Calculated properties

crystal	symmetry	method	remark	magnetic moment [Bohr magnetons per atom]
CuNa2As	Cmcm, orthorhombic	r²SCAN+rVV10	-	0.00
Mo4Gd2O15	P21/c, monoclinic	r²SCAN+U	the magnetic order is undecided	0.00